First-principles data

Within LDA, IrNi2AgO6 (R3) (remark: doubtful: it includes the strain energy of another functional's geometry) is found to have a heat of formation of -0.9 eV/atom.

Within r²SCAN, titanium orthosilicate (F-43m) is found to have a heat of formation of -3.1 eV/atom.

Within r²SCAN, ScPd4Au5 (P-1) is found to have a heat of formation of -0.4 eV/atom.

MgHf2Ni2 (P4/mbm) was studied in vdW-DF-cx (remark: doubtful: it includes the strain energy of another functional's geometry), where its heat of formation equals -0.4 eV/atom.

Within HSE06, high-pressure uranium trioxide is found to have a heat of formation of -3.2 eV/atom. Experiment gives UO3 (phase not stated) a formation enthalpy of -294 kcal/mol (298 K).

Within rev-vdW-DF2, Zr2TiSe6 (C2/m) is found to have a heat of formation of -1.3 eV/atom.

Within LDA, Sr3Ga2As4 (C2/m) (remark: doubtful: it includes the strain energy of another functional's geometry) is found to have a heat of formation of -0.9 eV/atom.

Within BEEF-vdW, Ba2CaLaTe4 (P2/m) is found to have a heat of formation of -1.7 eV/atom.

Within MS2, BSiGeP (P-4) (remark: doubtful: it includes the strain energy of another functional's geometry) is found to have a heat of formation of -0.1 eV/atom.

Within rev-vdW-DF2, ScSbSe3 (R3m) is found to have a heat of formation of -1.0 eV/atom.

Within TPSS, BaAsP2 (P-1) (remark: doubtful: it includes the strain energy of another functional's geometry) is found to have a heat of formation of -0.7 eV/atom.

Within LDA, Ti3Cu2Al4 (C2/m) (remark: doubtful: it includes the strain energy of another functional's geometry) is found to have a heat of formation of -0.3 eV/atom.